Computed values

KTaB2O6 (space group R-3c, No. 167), spin-restricted
functional: r2SCAN
enthalpy of formation: -2.77 eV/atom

BiBa2GeO6 (space group Fm-3m, No. 225)
functional: r2SCAN+rVV10
crystallographic density Dx: 7.74 g/cm³
cohesive energy (E_coh): 5.07 eV/atom
electronic DOS g(EF): 0.111 per eV per atom

GeAsSe (space group P-3m1), (0001) surface
functional: r2SCAN+rVV10
surface energy γ: 0.15 J/m^2

AlGaO3 (space group Pna21, No. 33)
functional: r2SCAN
max. principal κL (300 K, BTE, r2SCAN): 4.85 W/(m K)